Computed values

When an interface-adjacent In vacancy in the Al<sub>2</sub>O<sub>3</sub>/In<sub>0.5</sub>Ga<sub>0.5</sub>As(001) heterostructure with a cation-terminated In<sub>0.5</sub>Ga<sub>0.5</sub>As surface (9.3 Å into the In0.5Ga0.5As from interface 2, the lower cation-terminated (001) face of In0.5Ga0.5As against Al2O3, at a site bonded to 4 As) is calculated with HSE06 (remark: one site in one model; a metastable level; the defect moves or rebonds away from this site; this method missed its lab check; includes rebonding), the optical (vertical) defect level for charge +3 → +2, referenced to the valence band edge of In<sub>0.5</sub>Ga<sub>0.5</sub>As is 0.87 eV, the reorganisation energy released in charge state +2 after vertical charge transition from +3 is 0.46 eV, the optical (vertical) defect level for charge +2 → +3, referenced to the valence band edge of In<sub>0.5</sub>Ga<sub>0.5</sub>As is -0.22 eV, the reorganisation energy released in charge state +3 after vertical charge transition from +2 is 0.63 eV and the mass-weighted atomic displacement on charge capture or emission, ΔQ (+3/+2) is 9.3 amu^½ Å.
When vacancy-mediated Sb diffusion in Ti<sub>2</sub>AlN [P6<sub>3</sub>/mmc] (on the Al sublattice, in a pair with one Al vacancy) is calculated with PBEsol on r2SCAN geometries (remark: not checked against measurements; activation energies built on it missed their lab check), the barrier to migration parallel to the (001) plane is 0.81 eV and the highest transition-state energy among the impurity hops, referenced to the ground-state impurity–vacancy complex is 0.55 eV.